First-principles data

With RPBE, we obtain for Zn transport along the (11-22)/[1-100] symmetric tilt grain boundary in hexagonal close-packed Ru (remark: the same calculation in r2SCAN missed its lab check) an E_m of the substitutional Zn–Ru vacancy pair along [1-100] of 1.75 eV and an E_m of the substitutional Zn–Ru vacancy pair along [11-2-3] of 1.32 eV.
Calculations on the band of the bend of OH bonded to Si (the lower in wavenumber of 2 such; 10 modes per cell) at the reacting site before the step O-H* + HfCl4 → O-HfCl3* + HCl on 4H-SiC(0001) surface with each topmost Si atom terminated by one OH group (A_cell = 1.0 nm²) with rev-vdW-DF2 (remark: not checked against measurements; an idealized termination) yield an I_IR per cell (E ⊥ surface) of 3.4 km/mol.